Computed values

Crystal  Symmetry  Case  Theory  Remark  Result
CaTi₂O₅  Pbam, orthorhombic  -  GW (G0W0@r²SCAN)  -  computed minimum vertical gap between the valence and conduction bands 4.52 eV
ScGa₃N₄  Cm, monoclinic  C replacing N, under growth conditions most conducive to the defect, on the 2a site at (0.31, 0, 0.3)  r²SCAN with HSE06 band edges  -  E_f(q = +3, E_F = E_VBM) -0.41 eV
Ni₂Pt₃Au  P4/mmm, tetragonal  -  r²SCAN+SOC  -  magnetocrystalline anisotropy K -4.35 MJ/m³; magnetic anisotropy energy (MAE) -1.2 meV per magnetic atom
BiTeCl/PtO₂ vdW heterojunction  -  -  r²SCAN+rVV10 with HSE06 band edges  this method failed a lab check: barrier for holes  VBM of PtO₂ relative to BiTeCl -1.007 eV
Hf₇ZrO₁₆  P1, triclinic  Nb replacing Zr, growth conditions most conducive to defect formation  r²SCAN with HSE06 band edges  -  E_f(q = +1, E_F = E_VBM) -3.40 eV; E_f(q = 0, E_F = E_VBM) 0.55 eV; E_f(q = -1, E_F = E_VBM) 4.92 eV
Mo8O23  P2/c  -  r²SCAN+U  -  Mo 4d orbital occupancy per atom 3.3; molybdenum 4d band centre (filled states only, valence band top at zero) -5.78 eV; O 2p orbital occupancy per atom 4.7; oxygen 2p band centre (filled states only, valence band top at zero) -4.32 eV
Sr3AlGe2  Pnma  -  r²SCAN  -  heat of formation -0.59 eV atom⁻¹
ZrPdGa  P6̄m2, hexagonal  -  r²SCAN  -  zz component of the Zr electric-field-gradient tensor in its principal axis system -4.77 ×10²¹ V/m²; quadrupole asymmetry parameter for zirconium 0.02; unsigned quadrupole coupling constant (QCC) of Zr 20.3 MHz; highest ν_NQR(Zr) 6.08 MHz; quadrupole asymmetry parameter for palladium 0.03
monoclinic BiMnO₃  C2/c, monoclinic  -  HSE06  -  V/N 12.5 Å³/atom
rock-salt LuN  -  -  HSE06+SOC  -  undoped Seebeck coefficient α at 600 K (scattering rate ∝ DOS) -445 μV K⁻¹; undoped Seebeck coefficient α at 900 K (scattering rate ∝ DOS) -341 μV K⁻¹
ZnSnP₂(101)/CuAlSe₂(101) interface, fit 2  -  -  HSE06  this method missed its lab check  VBM of ZnSnP₂ relative to CuAlSe₂ 0.25 eV; CBM of ZnSnP₂ relative to CuAlSe₂ -0.33 eV
Mo₅CoRh₆  Immm, orthorhombic  -  r²SCAN+SOC  -  magnetocrystalline anisotropy K 0.14 MJ/m³; magnetic anisotropy energy (MAE) 0.15 meV per magnetic atom